Computed values

Calculations on Ti₃ScSb₂P₂ (No. 156) with DFT-PBEsol yield a compression modulus of 114 GPa.
Calculations on InYMgSiO₆ (No. 146) with DFT (LDA) yield a compression modulus of 180 GPa.
With DFT-PBEsol, we obtain for TaZrScO₆ (No. 102) a compression modulus of 209 GPa.
With MACE-MPA-0 (machine-learned potential), we obtain for AgKRbSb (No. 40) a compression modulus of 16 GPa.
Calculations on CuZnSr₂As₂ (No. 187) with DFT-PBEsol yield a compression modulus of 57 GPa.
With DFT-r2SCAN, we obtain for Au₄Ca₄AsP₃ (No. 44) a compression modulus of 75 GPa.
Calculations on Zn₂Cd₂SeS₃ (No. 5) with DFT-PBEsol yield a compression modulus of 66 GPa.
Calculations on Ru₅Nb (No. 65) with DFT-PBEsol yield a compression modulus of 303 GPa.
With DFT-PBEsol, we obtain for Al₃Ga₄N₇ (No. 160) a compression modulus of 194 GPa.
Calculations on ZnPt₄Ca₃ (No. 139) with DFT-PBEsol yield a compression modulus of 102 GPa.
Calculations on antiperovskite SnCa₃O (No. 221) with DFT-r2SCAN yield a compression modulus of 61 GPa.
Calculations on zircon-type VYO₄ with PET-OMAD-S (machine-learned potential) yield a compression modulus of 133 GPa. Measurements on it find a bulk modulus of 138 GPa.